Simulation summary

TaCoSi [Pnma], partner: Cu(001) by DFT-r2SCAN → work of adhesion W_ad on Cu(001) (r2SCAN) 3.54 J/m2, adhesion-to-cohesion ratio for contact with copper (001) at the r²SCAN level 1.01
VW5B3 [Cm], partner: Cu(001) by DFT-r2SCAN → work of adhesion W_ad on Cu(001) (r2SCAN) 4.19 J/m2, adhesion-to-cohesion ratio for contact with copper (001) at the r²SCAN level 1.20
Ti2Ni8IrPtAl4 [Pmmm] by DFT-r2SCAN → work of adhesion W_ad on Cu(001) (r2SCAN) 2.91 J/m2, interface energy γ_int with the (001) face of copper from r²SCAN 0.69 J/m2, adhesion-to-cohesion ratio for contact with copper (001) at the r²SCAN level 0.83
Ti2AlSi2 [Pmmn], partner: Cu(001) by DFT-r2SCAN → work of adhesion W_ad on Cu(001) (r2SCAN) 3.32 J/m2, adhesion-to-cohesion ratio for contact with copper (001) at the r²SCAN level 0.95
TiWB3 [Cmcm], partner: Cu(001), face: (0 1 0) by DFT-r2SCAN → work of adhesion W_ad on Cu(001) (r2SCAN) 3.51 J/m2, adhesion-to-cohesion ratio for contact with copper (001) at the r²SCAN level 1.00, interface energy γ_int with the (001) face of copper from r²SCAN 2.05 J/m2
Ta3W2SiB2 [I4cm], partner: Cu(001) by DFT-r2SCAN → work of adhesion W_ad on Cu(001) (r2SCAN) 3.35 J/m2, adhesion-to-cohesion ratio for contact with copper (001) at the r²SCAN level 0.96
Nb2IrBe2 [Immm], partner: Cu(001) by DFT-r2SCAN → work of adhesion W_ad on Cu(001) (r2SCAN) 3.45 J/m2, adhesion-to-cohesion ratio for contact with copper (001) at the r²SCAN level 0.99, interface energy γ_int with the (001) face of copper from r²SCAN 1.09 J/m2